Calculated properties

[r2SCAN+U] CdNiCo3O8 (R-3m, No. 166): energy of formation = -1.0 eV/atom
[r2SCAN linear response, Monte Carlo] Li4Cr3MoO8 (R-3m, No. 166), transition: Curie: Curie temperature by linear response = 282 K